The (102) face of orthorhombic Ta2O5 [Pmma, No. 51] (terminated by half a layer of TaO, with O beneath, from the bulk band edges) was studied in r2SCAN, where its electron affinity (EA) equals 3.67 eV. Measurements on Ta2O5 (phase not stated) find an electron affinity of 3.3 eV.
Within r2SCAN, the (010) face of orthorhombic Cd2ZnS3 [Imm2, No. 44] (CdS-terminated, with ZnS beneath, from the bulk band edges) is found to have an electron affinity (EA) of 4.43 eV.
Within r2SCAN, the (010) face of orthorhombic Ba4InIrO8 [Cmmm, No. 65] (O-terminated, with Ba2O beneath, from the bulk band edges) is found to have an electron affinity (EA) of 2.23 eV.
The (11-22) face of hexagonal LiEu4(CN2)3I3 [P6_3/mmc, No. 194] (terminated by half a layer of Eu, with half a layer of I, half a layer of N, half a layer of LiC, half a layer of N, half a layer of I, half a layer of Eu and N beneath, from the bulk band edges) was studied in r2SCAN, where its electron affinity (EA) equals 2.14 eV.
The (310) face of tetragonal ordered SrTe0.2Se0.8 [I4/m, No. 87] (Sr-terminated, with Sr3TeSe4 beneath, from the bulk band edges) was studied in HSE06, where its electron affinity (EA) equals 2.12 eV.
The (010) face of monoclinic Sc2Ti2O7 [C2/m, No. 12] (Sc-terminated, with 2 O beneath, from the bulk band edges) was studied in HSE06, where its electron affinity (EA) equals 2.34 eV.
The (10-12) face of hexagonal SiC [P6_3mc, No. 186] (C-terminated, with Si (out of SiC), C, C, half a layer of Si, Si (out of SiC), SiC (out of SiC2), C, C, 2 Si, Si (out of SiC), 2 C, C, Si, 2 Si (out of Si2C) and SiC beneath, from the bulk band edges) was studied in HSE06, where its electron affinity (EA) equals 3.61 eV. Experimentally, SiC (4H, P63mc) has an electron affinity of 3.1 eV.
The (11-20) surface of InAlVF6 [P312] (ending in F over F, from the bulk band edges) was studied in r2SCAN+U, where its electron affinity (EA) equals 2.21 eV.
Within HSE06, the (010) surface of NaCuZr2F11 [P-1] (ending in half a plane of CuF2 over F, from the bulk band edges) is found to have an electron affinity (EA) of 4.66 eV.
The (001) face of tetragonal Ba2HfTe2S2 [I4/mmm, No. 139] (Te-terminated, with Ba beneath, from the bulk band edges) was studied in r2SCAN+rVV10, where its electron affinity (EA) equals 4.44 eV.
The (101) surface of PrZnSbO [P4/nmm] (ending in Sb over ZnO, from the bulk band edges) was studied in r2SCAN (remark: 4f levels left out), where its electron affinity (EA) equals 3.99 eV.
The (100) face of monoclinic ordered Hf0.5Ti0.5S2 [C2/m, No. 12] (terminated by 2 S, with HfTi beneath, from the bulk band edges) was studied in HSE06, where its electron affinity (EA) equals 5.52 eV.
Within r2SCAN+rVV10, the (111) face of orthorhombic Cu2SO4 [Fddd, No. 70] (Cu-terminated, with O beneath, from the bulk band edges) is found to have an electron affinity (EA) of 3.57 eV.
Within r2SCAN+U, the (001) surface of BaMnP2O7 [P-1] (ending in BaO over PO2, from the bulk band edges) is found to have an electron affinity (EA) of 0.79 eV.
The (001) face of monoclinic Se2O5 [P2_1/c, No. 14] (O-terminated, with O and Se beneath, from the bulk band edges) was studied in r2SCAN+rVV10, where its electron affinity (EA) equals 4.72 eV.
The (100) face of orthorhombic Ca(NH3)2(BH4)2 [Pbcn, No. 60] (terminated by 2 H (out of 3 H), with H, HB (out of NH2B), NH (out of NH2B), H, H (out of 3 H) and Ca beneath, from the bulk band edges) was studied in HSE06, where its electron affinity (EA) equals 0.76 eV.